Computed values

Compound	Symmetry	Case	Functional	Remark	Result
tetragonal AlAu5	P4/mmm	(001)-plane biaxial strain: -0.8%	SevenNet-l3i5 (machine-learned potential)	-	strain-induced change in total energy 0.445 meV per atom; mean in-plane stress (negative in compression) -0.485 GPa
orthorhombic Ti2ZrBa3O9	Amm2	under an applied pressure of 3 GPa	evGW0@r²SCAN	-	calculated direct gap Eg,dir 4.069 eV
orthorhombic Cu2La2O5	Pbam	-	r²SCAN	-	calculated energy gap 0.00 eV
tetragonal antimonyl chloride (SbOCl)	P4/nmm	-	PBEsol+SOC	-	calculated energy gap 1.68 eV
trigonal ZnPbMgSe3	P3m1	-	TM	doubtful: the cell isn't fully relaxed	formation energy from the elements -0.72 eV atom⁻¹
rhombohedral Re4V9	R-3m	-	PBEsol	-	D_calc 11.53 g cm⁻³; ⟨dNN⟩ 2.458 Å; cell length a 4.803 Å; lattice constant c 26.03 Å; average first-shell bond length around the Re site 2.843 Å
Ni3Sb	P63/mmc	-	LDA	-	electronic density of states near the Fermi level (within about 0.2 eV) 0.783 states/eV per atom
cubic iron chromium sulfide (FeCr2S4)	Fd-3m	under uniaxial strain of -0.5% in the [001] direction	PET-OMat-S (machine-learned potential)	-	strain-induced change in total energy 0.117 meV per atom; σ (uniaxial, tension positive) -0.394 GPa
orthorhombic Pb2SO	Pmma	-	PBEsol	-	electronic density of states near the Fermi level (within about 0.2 eV) 0.060 states/eV per atom
rhombohedral Cd3Sn2S2Se3	R3m	-	PBEsol	-	formation energy from the elements -0.47 eV atom⁻¹
hexagonal Ga2Cu2S5	P63/mmc	-	PET-OMat-S (machine-learned potential)	doubtful: it includes the strain energy of another functional's geometry	formation energy from the elements -0.38 eV atom⁻¹
rhombohedral digadolinium carbide (Gd2C)	R-3m	under uniaxial strain of -2% in the [0001] direction	PBEsol	-	calculated energy gap 0.00 eV